Computed values

According to HSE, Th2AmO6 (space group P-3m1) has a computed energy band gap of 2.20 eV. At the HSE level, Tl2Ag2PtO6 (space group C2/m) shows a computed energy band gap of 1.38 eV. According to HSE, Mg2CoRhSb2 (space group Ibam) has a computed energy band gap of 0.00 eV. According to HSE, KTl2NpBr6 (space group P21/c) has a computed energy band gap of 3.70 eV.